Computed values

Calculations on substitutional Al on the W site in amorphous W2N (mean over sites) with r²SCAN (remark: not checked against measurements; a learned potential made the glass; some hops don't start from their lowest state; sites were chosen for an easy hop of the host's atom) yield an E_bind to an adjacent W vacancy (> 0 for attraction) of -0.03 eV.
Calculations on Ge on W's site in amorphous WN (mean over sites) with PBEsol on r²SCAN geometries (remark: not checked against measurements; a learned potential made the glass; some hops don't start from their lowest state; only 2 sites gave a value; sites were chosen for an easy hop of the host's atom) yield an E_bind to an adjacent W vacancy (> 0 for attraction) of -0.28 eV and an activation barrier for a jump into an adjacent vacant W site of 0.36 eV.
With PBEsol on r²SCAN geometries, we obtain for substitutional Rh on the W site in amorphous W2C (mean over sites) (remark: not checked against measurements; a learned potential made the glass; sites were chosen for an easy hop of the host's atom) an E_bind to an adjacent W vacancy (> 0 for attraction) of -0.19 eV, an activation barrier for a jump into an adjacent vacant W site of 0.42 eV and a vacancy-hop activation energy relative to W self-diffusion (migration barrier difference minus binding energy) of -0.17 eV.
Calculations on substitutional Rh on the W site in amorphous Ru46W28N26 (mean over sites) with PBEsol on r²SCAN geometries (remark: not checked against measurements; a learned potential made the glass; some hops differ from the host atom's; only 2 sites gave a value; sites were chosen for an easy hop of the host's atom) yield an E_bind to an adjacent W vacancy (> 0 for attraction) of 0.01 eV and a vacancy-hop activation energy relative to W self-diffusion (migration barrier difference minus binding energy) of -0.32 eV.